First-principles data

We ran DFT (r2SCAN) on the (Hf_Si–C_O) defect complex in quartz (silica) in P3_221, #154 (in its lowest form at each charge) (remark: depends on the cell's size; the pair may not be bound; its two charges lie on unlike sites or axes; not checked against measurements) and found that its (+/0) CTL above the VBM is 2.10 eV, its pressure coefficient of ε(+1/0) − EV is 86 meV/GPa and its d[EC − ε(+1/0)]/dP is 7 meV/GPa.
We ran DFT (r2SCAN) on W_Nb in niobium diboride in P6/mmm, #191 (remark: not checked against measurements; the ideal crystal is unstable in this method) and found that its defect formation energy of dissolved W, chemical potentials fixed by bulk W and bulk Nb is 2.09 eV.